DFT results

[r²SCAN+rVV10] YOF(0001) (R-3m)/NiSi2(111) (Fm-3m) junction (remark: this method missed its lab check): out-of-plane static permittivity of the film's bulk crystal = 11.3, electronic contribution to the film material's bulk dielectric constant along the normal = 3.11
[r²SCAN+rVV10] Pm-3m BaZrO3(100), distorted by relaxation, on Fm-3m Ir(100) (remark: this method missed its lab check): out-of-plane static permittivity of the film's bulk crystal = 50.1, electronic contribution to the film material's bulk dielectric constant along the normal = 4.51